a-Al<sub>2</sub>O<sub>3</sub>/a-InGa<sub>3</sub>Zn<sub>2</sub>O<sub>8</sub> stack, O atom (bonded to 1 H at 1.00 Å, 1 Ga at 1.84 Å and 1 Zn at 2.02 Å; bonded to the added H; 0.7 Å into the amorphous InGa3Zn2O8 from the interface) at N on O's site with added H (charge +4; spin moment 2 μB; 0.4 Å into the amorphous InGa3Zn2O8 from the interface) in a stack | r2SCAN ΔSCF on HSE06 geometries (remark: atoms' shifts narrowly missed their lab check; one small model of the interface; the mean of any spin-split line; includes a wider rearrangement of the stack; an unsure alignment) | core-level O 1s binding-energy shift (relative to the mean line inside the amorphous InGa3Zn2O8 without the defect): 1.80 eV
H interstitial near the amorphous Al<sub>2</sub>O<sub>3</sub>/amorphous Si<sub>3</sub>N<sub>4</sub> interface, within amorphous Al<sub>2</sub>O<sub>3</sub>, 4.6 Å off interface 1, attached to 1 O in charge state q = +1, to 1 Al in charge state q = -1 | HSE06 hybrid DFT (remark: one site in one model; its depth differs with its charge; this method missed its lab check) | transition level above valence band of amorphous Si3N4 (+1/-1): 1.27 eV | transition level below conduction band of amorphous Si3N4 (+1/-1): 3.17 eV | transition level above valence band of amorphous Al2O3 (+1/-1): 3.68 eV | transition level below conduction band of amorphous Al2O3 (+1/-1): 1.76 eV
Sc/Mo co-substituted HfO<sub>2</sub> (monoclinic, P21/c) with cation fractions of 12.5% and 6.25%, respectively, relaxed lattice parameters and positions (zero stress), one Hf<sub>26</sub>Sc<sub>4</sub>Mo<sub>2</sub>O<sub>64</sub> SQS, no configurational averaging | DFT-LDA (remark: not checked against measurements) | mean optical permittivity: 5.34
a 4-layer stack of GaS in AbbA CaaC BccB CbbC stacking, sites lettered from the bottom, anions in capitals | DFT-LDA (remark: not checked against measurements) | mean electrostatic potential at layer 2's atoms minus layer 1's (from the bottom): 29.3 mV | mean electrostatic potential at layer 3's atoms minus layer 2's (from the bottom): 24.0 mV | mean electrostatic potential at layer 4's atoms minus layer 3's (from the bottom): -6.2 mV
pair of chlorine atoms replacing neighboring selenium atoms on opposite faces of a free-standing 2H-phase WSe<sub>2</sub> monolayer | rev-vdW-DF2 (remark: not checked against measurements) | formation energy when neutral (from Cl2 gas and solid Se): 1.44 eV
fluorinated monoclinic HfO<sub>2</sub>(-111) surface at a F coverage of 18.3 nm⁻², ligand transfer F* + TiCl4 → Cl* + TiFCl3, which hands Cl to a top Hf atom (originally bonded to 5 F and 3 O; already with 1 Cl in place of as many F), 1.31 nm² supercell | RPBE//r2SCAN+rVV10 (remark: not checked against measurements; the starting surface has a lower form; the surface is metastable, as it has a lower form) | energy of the most strongly bound state found (relative to the separated reactants): 0.71 eV
gaseous YH(NMe2)2, name: bis(dimethylamido)hydridoyttrium | binary-encounter-Bethe (BEB) theory on G0W0 levels//ωB97X-D3(BJ) (remark: not checked against measurements) | total electron-impact ionization cross section at 70 eV: 23.5 Å² | total electron-impact ionization cross section at 100 eV: 22.6 Å² | total electron-impact ionization cross section at 200 eV: 17.6 Å² | total electron-impact ionization cross section at 500 eV: 10.2 Å² | total electron-impact ionization cross section at 1000 eV: 6.17 Å²
the reaction Si2Cl6* → SiCl2SiCl3* + Cl* on Ni-terminated δ-Ni2Si(100) (axes b < a < c) precovered with 13.4 Si per nm², 1.05 nm² cell | rev-vdW-DF2 (remark: this method missed its lab check on clean surfaces' barriers; the saddle is mainly another motion than the bond's breaking) | activation barrier from the adsorbed reactant: 0.43 eV | energy of the transition state relative to the gas-phase reactant: -0.17 eV
Ta2N (space group P-31m), Ge on Ta's site | RPBE on r2SCAN geometries (remark: not checked against measurements) | solution energy (against bulk Ge and bulk Ta): 3.11 eV
amorphous phase of In-Ga-Zn-O with 1:3:2 cation stoichiometry, O atom (bonded to 2 Ga and 2 Zn; 2.50 Å from the defect) at an O vacancy holding two H (charge 0; as two H on metals; the missing O was bonded to 1 Ga and 3 Zn; nearest metals Zn at 1.7 Å, Zn at 2.0 Å, Ga at 2.3 Å, Zn at 2.9 Å and Ga at 3.2 Å) | r2SCAN meta-GGA (remark: such values missed their lab check; a learned potential made the glass) | quadrupole coupling C_Q of ¹⁷O: 2.97 MHz | field-gradient asymmetry η: 0.71
a-InGaO (In:Ga = 2:1), O atom (bonded to 2 In and 1 Ga; 3.20 Å from the defect) at interstitial H (charge +1; as a hydroxyl; nearest metals In at 2.5 Å, In at 2.7 Å, In at 2.7 Å, In at 2.8 Å and In at 2.9 Å) | LAK on r2SCAN geometries (remark: such values missed their lab check; a learned potential made the glass) | quadrupole coupling C_Q of ¹⁷O: 4.17 MHz
the second intermediate in the aqueous oxidation of the Si-H bond of Si(SiH3)2(OH)-H (a cluster model of silicon) by peracetic acid with HF, 3 further explicit waters, etchant at 1 mol/L, its parts already together, multistep oxidation; at this point: adduct | ωB97M-V/SMD//B3LYP-D4 | Si-H Wiberg bond order (bond to the leaving group): 0.93 | intrinsic atomic orbital charge on the central Si: 0.61 e | intrinsic atomic orbital charge on the leaving H: -0.12 e
fluorinated monoclinic ZrO<sub>2</sub>(001), with 7.5 bridging F per nm², after replacing 1.9 O per nm² by 2 F each, reaction O(surface) + F2(g) → 2 F(surface) + 1/2 O2(g), 1.07 nm² supercell | r2SCAN+rVV10 (remark: not checked against measurements; a rebuilt layer, which a real surface needn't reach) | mean reaction energy (from zero up to this coverage): -4.96 eV
clean, dimerized Si<sub>0.5</sub>Ge<sub>0.5</sub>(100) with p(2x2) dimer buckling, surface Ge atom (bonded to 2 Ge and Si, and to W of the adsorbate; 0.5 Å below the adsorbate-free surface's top heavy atom) beside reacted WF6 (split into F5W (on Ge and Si) and F (on Si)), coverage 0.82 × 10¹⁴ cm⁻² | r2SCAN ΔSCF on r2SCAN+rVV10 geometries (remark: its lab check passed, but had no case like this; one random arrangement of the alloy; a 3p hole stands in for the 3d one; other products may be lower) | initial-state part of the Ge 3d5/2 shift (relative to the substrate's own line): 0.26 eV
gas-phase ligand exchange SiH<sub>2</sub>Cl<sub>2</sub> + SiH<sub>4</sub> → 2 SiH<sub>3</sub>Cl | ωB97M-V//ωB97X-D3(BJ) | Eckart tunneling factor at the highest transition state (100 °C): 1 | Eckart tunneling factor at the highest transition state (200 °C): 1 | Eckart tunneling factor at the highest transition state (300 °C): 1 | Eckart tunneling factor at the highest transition state (400 °C): 1
gas-phase silylation Pt(CH<sub>3</sub>)<sub>2</sub>(cod) + SiHCl<sub>3</sub> → Pt(SiCl<sub>3</sub>)(CH<sub>3</sub>)(cod) + CH<sub>4</sub>, cod: 1,5-cyclooctadiene | PW6B95-D3(BJ)//ωB97X-D3(BJ) (remark: not checked against measurements) | transition-state enthalpy at 298 K (relative to the separated reactants, singlet path, step 1 of 2): 55.7 kJ/mol
gas-phase ligand-exchange intermediate (reactants In(C<sub>2</sub>H<sub>5</sub>)<sub>2</sub>F + Zn(C<sub>2</sub>H<sub>5</sub>)<sub>2</sub>, products In(C<sub>2</sub>H<sub>5</sub>)<sub>3</sub> + Zn(C<sub>2</sub>H<sub>5</sub>)F), 2S+1 = 1, both reactant-side and product-side bonds present | ωB97X-D3(BJ) | Zn-F distance (bond that the reaction forms): 2.01 Å | Zn-F Mayer bond order (bond that the reaction forms): 0.41
amorphous In-Zn oxide (In:Zn = 1:1), Zn atom (bonded to 4 O; 3.28 Å from the defect) at interstitial H (charge -1; as a hydroxyl; nearest metals Zn at 2.3 Å, Zn at 2.5 Å, In at 2.8 Å, Zn at 3.3 Å and In at 3.3 Å) | LAK on r2SCAN geometries (remark: such values missed their lab check; a learned potential made the glass; it may ionize in a larger cell; metals trap two of the electrons, and in HSE06 such forms are almost never as stable as charge +1) | quadrupole coupling C_Q of ⁶⁷Zn: 33.5 MHz
ordered In<sub>0.5</sub>Al<sub>0.5</sub>P (space group P-4m2, tetragonal), Sb-on-Al substitution | HSE06 hybrid DFT | zero phonon line (hole capture at charge 0): 1.27 eV | relaxation energy (hole capture at charge 0): 0.28 eV | mean phonon energy (hole capture at charge 0): 32 meV | classical barrier to nonradiative capture (hole capture at charge 0): 0.89 eV | emission peak if radiative (hole capture at charge 0): 1.00 eV | emission width at 300 K (hole capture at charge 0): 0.30 eV
4H-SiC(0001), with one OH on each top Si atom, reaction O-H* + TiCl4 → O-TiCl3* + HCl (first ligand exchange), cell area 0.98 nm² | transition-state theory on HSE06-D3(BJ)//r2SCAN+rVV10 with a ωB97M-V cluster correction (remark: r2SCAN+rVV10 missed its lab check on barriers; a higher saddle may lie on the way; on the hexagonally stacked one of this polytype's two terraces) | log10 of the rate constant of crossing the barrier in s⁻¹ (from the adsorbed state, 300 °C): 4.4 | log10 of the rate constant of crossing the barrier in s⁻¹ (from the adsorbed state, 400 °C): 5.3
bare zinc-blende ZnS(110), surface Zn atom (bonded to 3 S, and to O of the adsorbate; 0.3 Å below the adsorbate-free surface's top heavy atom) beside intact adsorbed acetylacetone (enol), coverage 0.82 × 10¹⁴ cm⁻² | PBEsol ΔSCF on r2SCAN+rVV10 geometries (remark: its lab check passed, but had no case like this) | core-level Zn 2p3/2 binding-energy shift (relative to the substrate's own line): -0.05 eV
amorphous phase of In-Ga-Zn-O with 1:2:1 cation stoichiometry, O atom (bonded to 1 In, 2 Ga and 1 Zn; 3.51 Å from the defect) at an O vacancy holding one H (charge +1; as H on metal; the missing O was bonded to 1 In and 2 Zn; nearest metals Zn at 1.9 Å, In at 1.9 Å, Zn at 1.9 Å, Ga at 3.5 Å and Ga at 3.7 Å) | r2SCAN meta-GGA (remark: not checked against measurements; a learned potential made the glass; includes a lasting rearrangement of the glass; without the cell's charged background, about 0.2 eV higher per unit of positive charge; with the core hole its sign may differ) | initial-state O 1s binding-energy shift (relative to its element's mean in the defect-free film): 0.23 eV | initial-state O 1s binding-energy shift (relative to the same atom without the defect): 0.01 eV
wurtzite gallium mononitride (space group P6<sub>3</sub>mc, hexagonal), F–In complex (F<sub>N</sub>–In<sub>Ga</sub>), charge +1, spin 1/2, about Cs symmetry, nucleus: Ga with 4 N at 1.93 to 1.99 Å, 5.23 Å from the atom with the most spin | HSE06 hybrid DFT (remark: this charge is never the stable one) | quadrupole coupling eQVzz/h of ⁶⁹Ga: 13.3 MHz | field-gradient asymmetry η: 0.52 | net spin on the atom (in its Voronoi cell): 0.004 electrons | net s spin on the atom (in its PAW sphere): 0.001 electrons | net p spin on the atom (in its PAW sphere): 0.002 electrons
a-InZnO (In:Zn = 1:5), O atom (bonded to 1 In and 3 Zn; 2.81 Å from the defect) at interstitial H (charge -1; as H on metal; nearest metals Zn at 1.7 Å, Zn at 1.7 Å, Zn at 1.7 Å, Zn at 3.3 Å and Zn at 3.4 Å) | r2SCAN meta-GGA (remark: such values missed their lab check; a learned potential made the glass; usually not the lowest form at this charge) | quadrupole coupling C_Q of ¹⁷O: 2.13 MHz | field-gradient asymmetry η: 0.71
alpha-Al2O3 (space group R-3c), La on Al's site next to Si on Al's site, charge -1, C1 symmetry | r2SCAN meta-GGA | mean distance from Si to 3 O neighbours (for the defect's Si): 1.702 Å | net spin moment: 0 μB
Ir (iridium) (space group Fm-3m, cubic), molybdenum as a solute on the (111) face, Mo adsorbed at a terrace fcc site, one atom every 8.1 Å along the step direction, unreconstructed stepped (332) surface with 12.5 Å wide terraces separated by close-packed, {111}-microfaceted B steps | GGA-PBEsol | height above the unrelaxed terrace: 1.73 Å | shortest Mo-Ir distance: 2.34 Å
TiC (titanium(IV) carbide) (space group Fm-3m, cubic), Cl interstitial migration, in its equilibrium configuration Cl kicks out a host C atom and occupies its site | PBEsol + harmonic transition-state theory on rescaled r2SCAN geometries and vibrations (remark: not checked against measurements; the lowest interstitial has a host atom off its site, which may take a high barrier to reach; the small cell strains the saddle, raising its energy; a lower path may have been missed; most of the impurity would be trapped at vacancies, so a measured diffusivity would be lower) | log10 of the diffusivity in m²/s (100 °C): -81.9 | log10 of the diffusivity in m²/s (400 °C): -48.2 | log10 of the diffusivity in m²/s (800 °C): -32.5 | activation energy of diffusion (Arrhenius slope at 400 °C): 5.60 eV | log10 of the diffusion prefactor D0 in m²/s (400 °C): -6.2
CuAl<sub>2</sub> (copper dialuminide) (space group I4/mcm, tetragonal), self-supporting film (orientation (101), thickness 1.12 nm), 18 atomic planes, both sides ending in Al 0.34 Å above the adjacent Cu plane as cut, ordered F overlayer adsorbed on the upper side at 4.3 atoms nm⁻², current in the [010] direction at 300 K | PBEsol on rescaled r2SCAN geometries (remark: not checked against measurements) | ballistic conductance per width (Fermi level shifted by -0.2 eV): 9.32 G₀/nm | ballistic conductance per width (Fermi level shifted by -0.1 eV): 8.08 G₀/nm | ballistic conductance per width (Fermi level shifted by +0.1 eV): 7.63 G₀/nm | ballistic conductance per width (Fermi level shifted by +0.2 eV): 7.72 G₀/nm
H interstitial near the amorphous Y<sub>2</sub>O<sub>3</sub>/amorphous SiO<sub>2</sub> interface, site in a-Y<sub>2</sub>O<sub>3</sub> at 3.8 Å from interface no. 1, bound to 1 O in the +2 state and to 3 Y in the -1 state, Fermi energy at the a-Y<sub>2</sub>O<sub>3</sub> valence band edge, vs. H<sub>2</sub> molecules | r2SCAN meta-GGA (remark: one site in one model; includes a wider rearrangement of the stack; the H stays a proton, with its electrons on the stack's own atoms; not converged with the cell's size; not checked against measurements) | formation energy (charge 0): 0.91 eV
bare monoclinic ZrO2(-111), reaction Zr(tfac)2* + Htfac(g) → Zr(tfac)3* + H* (on O) (tfac = trifluoroacetylacetonate) at a top Zr atom (originally bonded to 6 O), 1.33 nm² cell | HSE06-D3(BJ)//r2SCAN+rVV10 (remark: not checked against measurements; a state may be metastable; crowded by its periodic images; the last uptake includes an O atom's return to its site) | reaction energy of the ligand's uptake: -0.19 eV
N diffusion into the Rh(100) surface, 5.2 N/nm² (3/cell), weakest-bound adatom, surface → subsurface (≤ 2.15 Å deep), most stable site of each, rest on the surface | RPBE + harmonic transition-state theory on rescaled rev-vdW-DF2 geometries and vibrations (remark: not checked against measurements) | log10 of the rate constant in s⁻¹ (200 °C): -2.1 | log10 of the rate constant in s⁻¹ (300 °C): 0.4 | log10 of the rate constant in s⁻¹ (400 °C): 2.2
a bilayer of ZrSSe (Se-Zr-S from the bottom) on SnSe2 in AbC AbC stacking, sites lettered from the bottom, anions in capitals, strained to a common lattice | HSE06-D3(BJ) on r2SCAN+rVV10 geometries (remark: not checked against measurements) | electrostatic potential step (vacuum above minus below): 77.7 mV